Simulation summary

MgSbTe2Br (space group #12) was studied in r2SCAN0, where its theoretical VBM–CBM gap equals 2.6 eV.
Within MACE-MPA-0 (machine-learned potential), LiAgPb2I6 (space group #146) is found to have a bulk modulus B0 of 17 GPa.